one bromine atom on free-standing monolayer hexagonal BN with a four-atom pore made by removing one N and its three neighbours by r2SCAN+rVV10 (remark: barely checked against measurements) → binding energy (at its deepest site, against the free atom, positive if bound) 3.25 eV
HfZrO4 [Pc], Y on Hf's site next to Y on Zr's site, polar orthorhombic phase, Hf and Zr in alternate (001) planes, charge 0, atom: O with 1 Hf at 2.01 Å, 1 Zr at 2.19 Å and 2 Y at 2.19 to 2.29 Å, 2.2 Å from the defect by PBEsol ΔSCF on r2SCAN geometries (remark: such values missed their lab check) → core-level O 1s binding-energy shift (relative to the same site in the perfect crystal) -0.21 eV, core-level O 1s binding-energy shift (relative to the mean over O's sites in the perfect crystal) 0.02 eV
hexagonal N1 Ta1 [P-6m2], substitutional Pt on the Ta site, rich limits from the elemental reference phases or the onset of spontaneous vacancy formation, neglecting secondary compound phases by RPBE on r2SCAN geometries (remark: not checked against measurements) → solution energy (Ta-rich, Pt from bulk Pt) 4.39 eV, solution energy (N-rich, Pt from bulk Pt) 2.50 eV
clean Ir(111) surface, band of the rock of CH3 bonded to Pt (mixed with the bend of CH bonded to two C and Pt; 5 modes per cell) at the reacting site after the step Pt(MeCp)Me3 → Pt(MeCp)Me2* + Me*, 1.0 nm² per periodic cell by PBEsol (remark: such values missed their lab check in r2SCAN+rVV10; other bonds also changed, which the equation doesn't show; the product may have lower forms) → harmonic wavenumber (intensity-weighted mean) 782 cm-1
Mo [Im-3m], periodically ordered alloy containing 1 Al_Mo per 16 Mo lattice sites, Mo15Al (Pm-3m), neutral cell, [100] uniaxial tension with lateral and shear stresses relaxed by r2SCAN → true tensile stress (at 13.6% tensile strain) 27.2 GPa, true tensile stress (at 15% tensile strain) 26.9 GPa, true tensile stress (at 17.5% tensile strain) 24.8 GPa
diffusion of the pair of substitutional S and a vacancy on Si sites along the coincidence interface of Si-terminated NiSi2(111) with O-terminated α-quartz SiO2(0001), matched at 7:4 surface cells, rotated by 19.1°, SiO2 strained by 2.4% and 2.4% by r2SCAN (remark: this method missed its lab check; an idealized interface; metastable, as the host can rebuild around the defect; a lower path may exist) → migration barrier (along [-101]) 3.09 eV, migration barrier (along [1-21]) 3.09 eV, migration barrier in the easiest direction minus the bulk's 1.53 eV, migration barrier in the easiest direction minus the bulk's, plus the segregation energy 0.29 eV
Mn migration along the fcc Rh Σ11 (113)[1-10] symmetric tilt GB by r2SCAN (remark: this method missed its lab check) → energy of the substitutional Mn above the most stable state of Mn there 0.00 eV, energy of the pair of substitutional Mn and a vacancy on Rh sites above the most stable state of Mn there 1.36 eV, energy of the Mn interstitial or interstitialcy above the most stable state of Mn there 2.87 eV
GaSb (F-43m) at a substitutional O doping level of 5.5×10²⁰ cm⁻³ (Sb-site dopant fraction x = 3.12%), q = 0 dopants in a periodic supercell, undoped-host r2SCAN+rVV10 lattice parameters, 3m site symmetry, scalar-relativistic by LAK on r2SCAN geometries (remark: not checked against measurements; another form is close in energy, and other methods may prefer it; its carriers are neither clearly free nor bound) → energy of the conduction valley at L relative to the band edge (undoped host) 0.126 eV, energy of the conduction valley at 0.81 of the way from Γ to X relative to the band edge (undoped host) 0.455 eV
low-density a-InGaZnO4 (ρ = 5.53 g/cm³), O atom (neighbours Zn at 1.87 Å (which has 3 O), Ga at 1.88 Å (4 O), In at 2.01 Å (5 O); 4.05 Å from the defect) at an O vacancy holding one H (charge 0; as H on metal; the missing O was bonded to 2 In, 1 Ga and 1 Zn; nearest metals Ga at 1.8 Å, In at 2.0 Å, In at 2.5 Å, Zn at 2.6 Å and In at 3.2 Å) by LAK on r2SCAN geometries (remark: not checked against measurements; a learned potential made the glass; this form is never the stable one in HSE06) → isotropic ¹⁷O hyperfine coupling -44.7 MHz, principal ¹⁷O hyperfine value (smallest in size) -31.9 MHz, principal ¹⁷O hyperfine value (middle in size) -32.5 MHz, principal ¹⁷O hyperfine value (largest in size) -69.8 MHz
the reaction Hf(MeCp)2(NH)* + H* → Hf(MeCp)(NH)* + MeCpH* on Hf/N-terminated HfN(100), MeCpH: 1-methylcyclopentadiene by r2SCAN+rVV10//rev-vdW-DF2 (remark: the same calculation in rev-vdW-DF2 missed its lab check; an adsorbate's ring lies on the surface, and has nearly left its metal; the barrier may be far too high, as the path may not begin at the reactant's lowest pose; only an estimate, as no saddle converged) → activation barrier from the separately adsorbed reactants 1.68 eV
amorphous In-Ga oxide (In:Ga = 1:2), Ga atom (bonded to 5 O; 3.69 Å from the defect) at interstitial H (charge +1; as a hydroxyl; nearest metals Ga at 2.5 Å, Ga at 2.7 Å, Ga at 2.7 Å, In at 2.7 Å and Ga at 3.3 Å) by r2SCAN (remark: such values missed their lab check; a learned potential made the glass) → quadrupole coupling C_Q of ⁷¹Ga -22.9 MHz, field-gradient asymmetry η 0.26
exchange reaction TaH2Cl3(g) + SiH4(g) → TaH3Cl2(g) + SiH3Cl(g) by CCSD(T)//ωB97X-D3(BJ) (remark: not checked against measurements; its basis overbinds saddles with such heavy atoms, so the barrier is probably too low) → activation enthalpy at 298 K (from separated reactants, singlet path) 75.0 kJ/mol